Computed values

With DFT (r2SCAN), we obtain for Ti2CuZn5 (I4/mmm) a bare intraband plasma frequency ħω_p of 5.78 eV, a minimum principal-axis bare plasma energy ħω_p,min of 5.26 eV, a lowest-energy plasmon of 14.63 eV, a solar absorptance of an opaque sample of 42 %, a fraction of daylight transmitted by a 10-nm-thick film of 22 % and a hyperbolic spectral bandwidth Δ(ħω) of 0.00 eV. With DFT (r2SCAN), we obtain for Pb₂P₂S₆ (P2₁/c) an elastic stiffness constant C11 of 46.3 GPa, an elastic stiffness constant C12 of 23.1 GPa, an elastic stiffness constant C13 of 26.9 GPa, an elastic stiffness constant C22 of 45.0 GPa, an elastic stiffness constant C23 of 29.7 GPa and an elastic stiffness constant C33 of 54.9 GPa. Calculations on Sn₂Rh₄La₃ (C2/m) with DFT (r2SCAN) yield a formation energy from the elements of -0.81 eV atom⁻¹. Calculations on HgNa₆Cl₈ (Fm3̄m) with DFT (r2SCAN) yield a me* (DOS) of 0.66 m₀, a 300 K effective density of conduction-band states NC of 1.3e+19 per cm³, a CB1–CB2 separation of 2.76 eV, an effective mass of a hole (m*h) of 3.1 m₀, a density of states effective mass of holes of 11 m₀ and a VB effective density of states at 300 K of 8.9e+20 per cm³. With DFT (r2SCAN), we obtain for Mo₂DyKO₈ (Pbcn) a number of 2p electrons per oxygen atom in filled states of 4.8 and a normalized first moment of the occupied O 2p projected density of states about the VBM of -2.03 eV. With r²SCAN+rVV10, we obtain for C₁₄H₁₀O₄ (P2/c) an E_hull of 169 meV atom⁻¹, an atomisation energy per atom of 5.41 eV atom⁻¹ and a mass density of 1.55 g/cm³. Calculations on C6H5N2NaO6 (C2) with r²SCAN+rVV10 yield a m*h,∥c of 1.2 m₀. Calculations on Sr₄GeI₄ (C2/m) with r²SCAN+SOC yield a valence-band spin splitting of 0.00 meV, a valence-band spin-splitting strength αv of 0.00 eV Å, a magnitude of the conduction-band spin splitting of 0.00 meV and a conduction-band spin-splitting coefficient α of 0.00 eV Å. With DFT (r2SCAN), we obtain for ZnPt₅Sc₄ (P4/mmm) a mean atomic volume of 17.0 Å3/atom. With r²SCAN+rVV10, we obtain for C4H10CaN2O10 (C2/c) an effective electron mass in the c direction of 3.8 m₀, a me* (⊥ bc) of 12 m₀ and an electron effective mass me* along the b direction of 13 m₀. Calculations on CuFe₂Hf₃ (P4/mmm) with DFT (r2SCAN) yield a shear modulus of 60.4 GPa, an E-modulus of 158 GPa, a Poisson's ratio ν of 0.31, a mass density of 12.2 g/cm³, a bulk modulus of elasticity of 138 GPa and a universal elastic anisotropy (AU) of 0.06. Calculations on VMnTlCl₆ (C2) with r²SCAN+U+rVV10 yield a main component Vzz of the EFG tensor at V of 6.69 ×10²¹ V/m², an EFG asymmetry parameter η at the V site of 0.76, a V quadrupolar coupling constant CQ (absolute value) of 8.41 MHz and a position of the highest-frequency peak in the vanadium NQR spectrum of 1.69 MHz.